First-principles data

When Al3NiPt2Zr2Hf in Cm, monoclinic is calculated with DFT-HSE06, the DOS within ~0.4 eV of EF is 0.325 states/eV per atom.